DFT results

We ran r2SCAN on a pair made of a nitrogen-for-oxygen substitution and a germanium-for-gallium substitution in monoclinic Ga2O3 (charge 0, at a 4-fold site of Ga and a 4-fold site of O, Cs symmetry, atom: the defect's N, with 1 Ge and 3 Ga as neighbours) and found that its Einstein frequency along the stiffest axis (all other atoms fixed) is 818 cm⁻¹, its single-atom vibrational frequency along the axis of intermediate stiffness with all other atoms frozen is 579 cm⁻¹ and its single-atom vibrational frequency in the softest direction with all other atoms frozen is 533 cm⁻¹.
We ran r2SCAN on cubic LiF (Fm-3m, no. 225) (under (001)[110] shear, all other stress components relaxed) (remark: not checked against measurements) and found that its shear strain (engineering) at peak stress is 23.3 %.
We ran HSE06 on iron in an interstitial position in sapphire (Al2O3) (spin magnetic moments of 3 and 2 μB in charge states +1 and 0, respectively) (remark: such energies were too low in their lab check) and found that its vertical optical emission energy, conduction band to defect, charge +1 before capture is 0.16 eV, its E_opt (vertical), electron photoionization to the conduction band from charge 0 is 2.63 eV, its Eem^vert (h⁺ capture, initial q = 0) is 5.49 eV and its optical ionization energy (vertical) for hole detrapping from charge +1 is 7.95 eV.
When Cd on Nb's site in B-Nb2O5 (C2/c) (with the pure elements as reservoirs) is calculated with rev-vdW-DF2 with HSE06 band edges (remark: not checked against measurements), the ΔHf (EF = E_VBM + Eg/2) is 8.44 eV and the favoured charge state with the Fermi energy at the middle of the band gap is -3 e.
When (Li, Ta)-codoped w-GaN with Li on 12.5% and Ta on 12.5% of cation sites (stress-free, single Ga36Li6Ta6N48 special quasirandom structure, lowest-barrier path found without constraints for polarization reversal in 48 formula units) is calculated with r2SCAN+rVV10, the volume per cation site (TS) is 23.68 Å^3, the c/a (TS) is 1.579 and the computed band gap (at the transition state) is 0.79 eV.
When an O atom (bonded to 2 In and 1 Ga; 3.51 Å from the defect) at an O vacancy holding two H (charge +2; as one H on metal and a hydroxyl; the missing O was bonded to 2 In and 1 Ga; nearest metals Ga at 1.9 Å, In at 2.3 Å, In at 2.4 Å, In at 3.4 Å and Ga at 3.5 Å) in a-In-Ga-O (cation ratio In:Ga = 1:2) is calculated with r2SCAN (remark: not checked against measurements; a learned potential made the glass; includes a lasting rearrangement of the glass; without the cell's charged background, about 0.2 eV higher per unit of positive charge; with the core hole its sign may differ), the initial-state O 1s core-level binding energy shift relative to the O average in the defect-free film is 0.43 eV and the O 1s binding energy shift without final-state effects, relative to the same atom in the absence of the defect is 0.16 eV.
When the surface reaction CH3CH2OH(ads) → CH3CH2O(ads) + H(ads) on Mo(110) precovered with 2.3 ethylcyclopentadienyl groups per nm² (A = 1.75 nm²) is calculated with harmonic transition-state theory on rev-vdW-DF2 (remark: this method missed its lab check on clean surfaces' barriers; any barrier to entering the layer is left out), the log10 of the probability of reaction per impinging gas molecule at 300 °C, provided the layer does not block it is -0.6.
We ran HSE06-D3(BJ)//r2SCAN+rVV10 on the reaction O-ZrI3* + H2O → O-ZrI2(OH)* + HI (co-reactant's ligand exchange; following O-H* + ZrI4 → O-ZrI3* + HI; the grafted Zr is bonded to one O and one OH of the surface) on (101) face of α-cristobalite (SiO2) bearing 4.9 single silanols (≡Si–OH) per square nanometre (simulation cell of area 1.63 nm²) and found that its vacuum-referenced LUMO level of the slab after the step and desorption of any gaseous product is -3.18 eV.
When rs-MgO (16-f.u. supercell, 4 Mg replaced with Ba) (single stress-free SQS, space group P1, pseudocubic axes a ≤ b ≤ c, single-domain response at 0 K and constant strain) is calculated with r2SCAN+rVV10 with PBEsol's Born charges and ε∞ (remark: this method missed its lab check; the rock-salt cell is probably only metastable; the rock-salt cell is partly reconstructed; r2SCAN+rVV10 misses the rise in permittivity seen in real (Be,Mg)O films), the static dielectric constant κ along the highest-permittivity principal axis is 15.5.
When a Zn atom (bonded to 5 O; 3.92 Å from the defect) at an O vacancy holding one H (charge +1; as H on metal; the missing O was bonded to 1 In, 2 Ga and 1 Zn; nearest metals Ga at 1.9 Å, In at 2.4 Å, Zn at 2.5 Å, Ga at 2.6 Å and Ga at 3.5 Å) in amorphous oxide with a metal composition of In:Ga:Zn = 3:2:1 is calculated with r2SCAN (remark: not checked against measurements; a learned potential made the glass; without the cell's charged background, about 0.2 eV higher per unit of positive charge; with the core hole its sign may differ), the initial-state Zn 1s core-level binding energy shift relative to the Zn average in the defect-free film is 0.00 eV and the Zn 1s binding energy shift without final-state effects, relative to the same atom in the absence of the defect is 0.01 eV.
We ran r2SCAN on a Ga atom (neighbours O at 1.81, 1.85 and 1.86 Å; H at 1.62 Å; nearest metal Ga at 2.95 Å; 1.62 Å from the defect) at an O vacancy holding two H (charge 0; as two H on metals; the missing O was bonded to 3 Ga and 1 Zn; nearest metals Ga at 1.7 Å, Ga at 2.0 Å, Ga at 2.4 Å, Zn at 2.7 Å and Ga at 3.5 Å) in amorphous oxide with a metal composition of In:Ga:Zn = 1:4:1 (remark: such values missed their lab check; a learned potential made the glass) and found that its ⁷¹Ga quadrupole coupling constant (C_Q) is -16.8 MHz and its quadrupolar asymmetry parameter ηQ is 0.70.
When the reaction CH3N* → CH3* + N* on Pt(111) is calculated with RPBE//rev-vdW-DF2, the activation barrier relative to the adsorbed reactant is 1.82 eV.